LaRhPdSn (space group P-3m1) by r²SCAN => unscreened Drude plasma energy 4.56 eV, minimum unscreened plasma energy over polarizations 3.07 eV, lowest plasmon frequency 11.87 eV, quasi-static Q_LSPR (−ε1/ε2) at 633 nm 0.07, solar absorptance αs (opaque) 43 %, VLT (10 nm film) 35 %
triclinic In(SeO3)F (space group P-1) by r²SCAN => energy above the hull (EAH) 0.0 meV/atom, cohesive energy 3.96 eV/atom, D_calc 5.04 g/cm^3
tetragonal strontium selenate (space group I41/a) by r²SCAN => calculated direct gap Eg^dir 4.65 eV
rhombohedral Ba3Pd7Cu2 (space group R-3m) by r²SCAN => ρλ figure of merit along the worst transport axis 72.5 ×10⁻¹⁶ Ω m²
monoclinic Nb3Se4 (space group C2/m) by r²SCAN => ρλ figure of merit along the worst transport axis 242 ×10⁻¹⁶ Ω m²
orthorhombic VFeNiIr (space group Pmmm) by r²SCAN => net magnetization 0.4 μB/atom
triclinic C17H15N5O2 (space group P1) by r²SCAN+rVV10 => energy above the hull (EAH) 250 meV/atom, cohesive energy 5.09 eV/atom, D_calc 1.51 g/cm^3
TlAg2CuF8 (space group I-4) by r²SCAN => magnitude of the spin contribution to the copper magnetic moment in the presence of SOC 0.75 Bohr magnetons, total spin magnetic moment with spin-orbit coupling 1.96 μB per formula unit
tetragonal VCr2Mn (space group I4/mmm) by r²SCAN (remark: may be wrong, to judge by measurements) => average spin moment ms per V site including the moments it induces 2.24 Bohr magnetons, average spin moment ms per Mn site including the moments it induces 2.91 Bohr magnetons
monoclinic Zn2Ti3O8 (space group C2/m) by r²SCAN => modulus of elasticity in shear 52.4 GPa, Young's modulus 141 GPa, Poisson coefficient 0.35, D_calc 4.63 g/cm^3, bulk modulus (K) 150 GPa, universal anisotropy index (5G_V/GR + KV/KR − 6) 3.4 [measured: ZnTi1.5O4 (alloy, spinel, Fd-3m): density = 4.52 g/cm³ (X-ray density)]
orthorhombic Mg2PdBi (space group Pmma) by r²SCAN => closest Mg–Pd contact distance 2.74 Å, nearest-neighbour Bi–Bi distance 3.10 Å
Ag6ZnSn (space group Amm2) by r²SCAN => Vzz at the Zn nucleus -1.05 ×10²¹ V/m², EFG asymmetry (Zn) 0.04, magnitude of CQ(Zn) 3.10 MHz, max. NQR freq. (Zn) 0.931 MHz